compound	space group	case	functional	remark	electron affinity χ [eV]	measured
tetragonal KTlCl₄(0 0 1) slab	I4₁/a, tetragonal	t_film = 7.5 Å	HSE12s	-	4.5	-
monoclinic yttrium oxide(0 0 1) slab	C2/m, monoclinic	t_film = 22.5 Å	HISS	-	1.2	Y2O3 (Ia-3): electron affinity 1.84 eV
triclinic AgSeO₃	P1̄, triclinic	freestanding sheet, 1L	HSE06+D3(BJ)	doubtful: this k-mesh is coarse for a metal	6.2	-
trigonal RbNaTeBr₆(112̄0) slab	P312, trigonal	t_film = 11.0 Å	PBEsol	-	5.2	-